{"compound": "isolated neutral H–Ca atom pair", "system": "head-on impact, CM-frame energies, lowest electronic state obtained", "method": "scalar-relativistic CCSD(T)", "remark": "not checked against measurements", "distance of closest approach at 1 eV [Å]": 1.353, "distance of closest approach at 3 eV [Å]": 1.213, "distance of closest approach at 10 eV [Å]": 0.949, "distance of closest approach at 30 eV [Å]": 0.678, "distance of closest approach at 100 eV [Å]": 0.4446, "distance of closest approach at 300 eV [Å]": 0.2724}
{"compound": "isolated neutral Na–As atom pair", "system": "head-on impact, CM-frame energies, lowest electronic state obtained", "method": "scalar-relativistic PBE0", "remark": "not checked against measurements", "distance of closest approach at 1 eV [Å]": 1.999, "distance of closest approach at 3 eV [Å]": 1.805, "distance of closest approach at 10 eV [Å]": 1.475, "distance of closest approach at 30 eV [Å]": 1.161, "distance of closest approach at 100 eV [Å]": 0.885, "distance of closest approach at 300 eV [Å]": 0.671}
{"compound": "isolated neutral Cr–Ta atom pair", "system": "head-on impact, CM-frame energies, lowest electronic state obtained", "method": "scalar-relativistic ωB97M-V", "remark": "not checked against measurements", "distance of closest approach at 300 eV [Å]": 0.834, "distance of closest approach at 1000 eV [Å]": 0.627, "distance of closest approach at 3000 eV [Å]": 0.452}
{"compound": "isolated neutral Sr–Y atom pair", "system": "head-on impact, CM-frame energies, lowest electronic state obtained", "method": "scalar-relativistic CCSD(T)", "remark": "not checked against measurements", "distance of closest approach at 30 eV [Å]": 1.532, "distance of closest approach at 100 eV [Å]": 1.195, "distance of closest approach at 300 eV [Å]": 0.910, "distance of closest approach at 1000 eV [Å]": 0.641}
{"compound": "isolated neutral Y–Pt atom pair", "system": "head-on impact, CM-frame energies, lowest electronic state obtained", "method": "scalar-relativistic Hartree-Fock", "remark": "not checked against measurements", "distance of closest approach at 300 eV [Å]": 0.956, "distance of closest approach at 1000 eV [Å]": 0.717, "distance of closest approach at 3000 eV [Å]": 0.524}
{"compound": "an isolated pair of neutral C and Pt atoms", "system": "lowest electronic state found, head-on collision, by centre-of-mass energy", "method": "scalar-relativistic PBE0", "remark": "not checked against measurements", "distance of closest approach at 300 eV [Å]": 0.651, "distance of closest approach at 1000 eV [Å]": 0.4483, "distance of closest approach at 3000 eV [Å]": 0.2986}
{"compound": "isolated neutral Ca–Te atom pair", "system": "head-on impact, CM-frame energies, lowest electronic state obtained", "method": "scalar-relativistic ωB97M-V", "remark": "not checked against measurements", "distance of closest approach at 1 eV [Å]": 2.077, "distance of closest approach at 3 eV [Å]": 1.975, "distance of closest approach at 10 eV [Å]": 1.762, "distance of closest approach at 30 eV [Å]": 1.478, "distance of closest approach at 100 eV [Å]": 1.157, "distance of closest approach at 300 eV [Å]": 0.865}
{"compound": "isolated neutral Si–Ge atom pair", "system": "head-on impact, CM-frame energies, lowest electronic state obtained", "method": "scalar-relativistic LDA", "remark": "not checked against measurements", "distance of closest approach at 1 eV [Å]": 1.615, "distance of closest approach at 3 eV [Å]": 1.544, "distance of closest approach at 10 eV [Å]": 1.390, "distance of closest approach at 30 eV [Å]": 1.175, "distance of closest approach at 100 eV [Å]": 0.905, "distance of closest approach at 300 eV [Å]": 0.691}
{"compound": "an isolated pair of neutral Mg and As atoms", "system": "lowest electronic state found, head-on collision, by centre-of-mass energy", "method": "scalar-relativistic ωB97M-V", "remark": "not checked against measurements", "distance of closest approach at 1 eV [Å]": 1.987, "distance of closest approach at 3 eV [Å]": 1.803, "distance of closest approach at 10 eV [Å]": 1.526, "distance of closest approach at 30 eV [Å]": 1.207, "distance of closest approach at 100 eV [Å]": 0.904, "distance of closest approach at 300 eV [Å]": 0.685}
{"compound": "isolated neutral Ne–Al atom pair", "system": "head-on impact, CM-frame energies, lowest electronic state obtained", "method": "scalar-relativistic r2SCAN", "remark": "not checked against measurements", "distance of closest approach at 1000 eV [Å]": 0.3343, "distance of closest approach at 3000 eV [Å]": 0.2021}
{"compound": "isolated neutral Li–Pt atom pair", "system": "head-on impact, CM-frame energies, lowest electronic state obtained", "method": "scalar-relativistic CCSD(T)", "remark": "not checked against measurements; lacks spin-orbit coupling, which matters here", "distance of closest approach at 1 eV [Å]": 1.504, "distance of closest approach at 3 eV [Å]": 1.388, "distance of closest approach at 10 eV [Å]": 1.188, "distance of closest approach at 30 eV [Å]": 0.977, "distance of closest approach at 100 eV [Å]": 0.740}
{"compound": "isolated neutral C–Xe atom pair", "system": "head-on impact, CM-frame energies, lowest electronic state obtained", "method": "scalar-relativistic Hartree-Fock", "remark": "not checked against measurements", "distance of closest approach at 1 eV [Å]": 2.206, "distance of closest approach at 3 eV [Å]": 1.825, "distance of closest approach at 10 eV [Å]": 1.488, "distance of closest approach at 30 eV [Å]": 1.221, "distance of closest approach at 100 eV [Å]": 0.929, "distance of closest approach at 300 eV [Å]": 0.667}
{"compound": "isolated neutral Y–I atom pair", "system": "head-on impact, CM-frame energies, lowest electronic state obtained", "method": "scalar-relativistic MP2", "remark": "not checked against measurements", "distance of closest approach at 3000 eV [Å]": 0.4986}
{"compound": "isolated neutral Ge–Au atom pair", "system": "head-on impact, CM-frame energies, lowest electronic state obtained", "method": "scalar-relativistic MP2", "remark": "not checked against measurements", "distance of closest approach at 1 eV [Å]": 1.800, "distance of closest approach at 3 eV [Å]": 1.729, "distance of closest approach at 10 eV [Å]": 1.585, "distance of closest approach at 30 eV [Å]": 1.394, "distance of closest approach at 100 eV [Å]": 1.151, "distance of closest approach at 300 eV [Å]": 0.919}
{"compound": "isolated neutral La–Pt atom pair", "system": "head-on impact, CM-frame energies, lowest electronic state obtained", "method": "scalar-relativistic LDA", "remark": "not checked against measurements", "distance of closest approach at 300 eV [Å]": 1.015, "distance of closest approach at 1000 eV [Å]": 0.771, "distance of closest approach at 3000 eV [Å]": 0.571}
{"compound": "an isolated pair of neutral Ni and Au atoms", "system": "lowest electronic state found, head-on collision, by centre-of-mass energy", "method": "scalar-relativistic CCSD(T)", "remark": "not checked against measurements", "distance of closest approach at 1 eV [Å]": 1.846, "distance of closest approach at 3 eV [Å]": 1.756, "distance of closest approach at 10 eV [Å]": 1.585, "distance of closest approach at 30 eV [Å]": 1.371, "distance of closest approach at 100 eV [Å]": 1.110}